ordered InGaTe₁.₅S₁.₅ (#8); SevenNet-l3i5+D3(BJ) (machine-learned potential); V/N 26.6 A^3/atom
ZrZn3 (P63/mmc); DFT (PBEsol); V/N 15.7 A^3/atom
AuCs₂Br₇ (#139); r2SCAN meta-GGA; V/N 37.7 A^3/atom
Ti6Si2CN2 (C2); DFT (PBEsol); V/N 12.8 A^3/atom